First-principles data

hydroxylated monoclinic HfO2(-111) surface (2.3 terminal OH/nm², 2.3 bridging OH/nm²), surface Hf atom (bonded to 6 O, and to Br of the adsorbate; 1.5 Å below the adsorbate-free surface's top heavy atom; one of 2 alike) beside intact adsorbed SiBr4, θ = 0.76 nm⁻²
functional: HSE06 ΔSCF on r²SCAN+rVV10 geometries
remark: its lab check passed, but had no case like this; partly dissociated, with a bond stretched by over 18%; its calibration, in a metal, may not carry over; at best metastable, as a reacted form is lower; less sure for a transition metal in a compound
E_B(Hf 4f7/2) (adsorbate-free surface E_vac = 0, calibrated to one experimental line): 21.62 eV